Computed values

B20 iron germanide by r²SCAN -> net magnetic moment μ 1.00 Bohr magnetons per atom [observed: saturation moment per atom 0.5 μB (B20, bulk, field-saturated helimagnet)]
TiNb6Ga (Amm2), Mo substituting for Ti, 1 in 4 by r²SCAN -> a 3.373 Å, cell length b 9.100 Å, lattice constant c 9.123 Å, mean distance between the dopant and its 14 nearest neighbours 3.008 Å, change in cell volume per atom -0.244 %
Hf4CuSi (P4/mcc), Zr-for-Hf substitution (ZrHf), substitution level 1/16 by HSE -> substitutional energy -0.08 eV
Nb4Mo (I4/m), (110) surface, 5.1 Å film by HSE -> calculated band-gap energy 0.00 eV
La5NS4 (R-3m), (010) face, t_film = 7.9 Å by GGA-PBEsol -> specific surface energy 1.11 J m-2
BaMgAsF (P4/nmm), (100) face, t_film = 13.1 Å by LDA (remark: doubtful: it includes the strain energy of another functional's geometry) -> specific surface energy 0.83 J m-2
Pb5SnS5Te (P3m1), neutral antisite Sn on the Pb sublattice (SnPb) (site 5 of 5), 36 atoms/cell by LDA -> calculated HOMO-LUMO gap 0.000 eV
In2Al3P2As3 (Cm), neutral antisite Al on the P sublattice (AlP) (next to 4 Al), vs. pure elements, 30 atoms/cell by r²SCAN -> formation energy E_f 4.09 eV